Computed values

crystal  symmetry  system  method  surface energy σ [J/m^2]
(100) NbTbBa<sub>2</sub>O<sub>6</sub> surface  I4/m, no. 87  slab thickness = 11.9 Å  DFT-r2SCAN  1.1